With r²SCANh, we obtain for Ti3PbO7 (space group P2_1/m) a static εr of 48.0.
Calculations on VGaO4 (space group Cc) with DFT-r2SCAN yield a static εr of 6.8.
Calculations on W2Na2O7 (space group Cmc2_1) with DFT-r2SCAN yield a static εr of 95.3. When W2Na2O7 (Cmce) is measured, the static permittivity is 8.1 (ceramic, microwave frequency).
With DFT-r2SCAN, we obtain for Zn2SrO3 (space group Imm2) a static εr of 11.3.
With r²SCANh, we obtain for GeWO4 (space group Pna21) a static εr of 25.3.
With r²SCANh, we obtain for Mg2Ga2C5N10 (space group P-1) a static εr of 9.0.
With DFT-r2SCAN, we obtain for LiAl4O5(OH)3 (space group R3m) a static εr of 14.1.
Calculations on Cu3TaMg2As4 (space group P-42m) with HSEsol yield a static εr of 12.7.
Calculations on Ac8Y7TmO24 (space group P-1) with DFT-r2SCAN yield a static εr of 31.0.
Calculations on GaLaAs2 (space group Cmc2_1) with DFT-r2SCAN yield a static εr of 26.2.
With HSEsol, we obtain for AlGa2As3 (space group P3m1) a static εr of 11.8.
With r²SCAN+U, with HSE06's ε∞, we obtain for CuTa2O6 (space group P21/c) a static εr of 31.3.
With DFT-r2SCAN, we obtain for Be4Ba3Si4B4O21 (space group Pmn2_1) a static εr of 9.0.
With r²SCANh, we obtain for MoTiZnO6 (space group P2_12_12) a static εr of 24.3.
Calculations on Gd2W3O12 (space group P213) with r²SCAN, with HSE06's ε∞ yield a static εr of 6.0.
Calculations on gamma-TeO2 with DFT-HSE06 yield a static εr of 14.0. In the lab, TeO2 (P41212) shows a static permittivity of 23.4 (single crystal, 298 K).